| Crystal | Space group | System | Functional | Computed energy gap [eV] |
|---|---|---|---|---|
| β-LiPb | Pm-3m | -3.6% uniaxial strain along [110] | DFT-PBE | 0.0 |
| monoclinic SrLa2SnO6 | P2_1/c | - | HSE06@PBE | 3.4 |